Computed values

[r2SCAN+rVV10 with HSE06 band edges] loellingite FeAs2(101) contacted by orthorhombic V2B3(010) (remark: this method failed a lab check: a barrier's change between two metals on one substrate): Schottky barrier Φn = 0.542 eV, Schottky barrier Φp = 0.782 eV
[r2SCAN+rVV10 with HSE06 band edges] orthorhombic BaZnF4(010) contacted by fcc Ag(110) (remark: this method failed a lab check: a barrier's change between two metals on one substrate): Schottky barrier Φn = 1.43 eV, Schottky barrier Φp = 5.74 eV
[r2SCAN+rVV10 with HSE06 band edges] fluorite CaF2(111) contacted by bcc Ta(100), lattice match 2 (remark: this method failed a lab check: a barrier's change between two metals on one substrate): Schottky barrier Φn = 1.82 eV, Schottky barrier Φp = 7.67 eV
[r2SCAN+rVV10 with HSE06 band edges] tetragonal TeO2(101) contacted by L10 NbIr(101) (remark: this method failed a lab check: a barrier's change between two metals on one substrate): Schottky barrier Φn = 1.78 eV, Schottky barrier Φp = 2.35 eV
[r2SCAN+rVV10 with HSE06 band edges] film of Ir(111) on La2O3(0001): Schottky barrier Φn = 2.92 eV
[r2SCAN+rVV10 with HSE06 band edges] α-Nd2S3(101) contacted by L12 ScRh3(110), lattice match 2 (remark: this method failed a lab check: a barrier's change between two metals on one substrate; 4f levels left out): Schottky barrier Φn = 0.0663 eV, Schottky barrier Φp = 1.36 eV
[r2SCAN+rVV10 with HSE06 band edges] film of Pb(111) on La2SiO5(100): Schottky barrier Φn = 2.83 eV
[r2SCAN+rVV10 with HSE06 band edges] rock-salt MgO(100) contacted by monoclinic TaSb2(20-1) (remark: this method failed a lab check: a barrier's change between two metals on one substrate): Schottky barrier Φn = 4.77 eV, Schottky barrier Φp = 1.92 eV
[r2SCAN+rVV10 with HSE06 band edges] chalcopyrite CaGeN2(001) contacted by fcc Cu(100), lattice match 2 (remark: this method failed a lab check: a barrier's change between two metals on one substrate): Schottky barrier Φn = 2.68 eV, Schottky barrier Φp = 1.33 eV
[r2SCAN+rVV10 with HSE06 band edges] tetragonal PbTiO3(100) contacted by B2 ErMg(110) (remark: this method failed a lab check: a barrier's change between two metals on one substrate; 4f levels left out): Schottky barrier Φn = 0.145 eV, Schottky barrier Φp = 2.71 eV
[r2SCAN+rVV10 with HSE06 band edges] film of Au(001) on baddeleyite-type HfO2(111): Schottky barrier Φn = 2.30 eV [measured: Au on HfO2: Schottky barrier for electrons = 3.7 eV (film, internal photoemission)]
[r2SCAN+rVV10 with HSE06 band edges] P63/mmc Tb(10-10) on I-42d SiO2(110) (remark: this method failed a lab check: a barrier's change between two metals on one substrate; 4f levels left out): Schottky barrier Φn = 2.24 eV, Schottky barrier Φp = 5.59 eV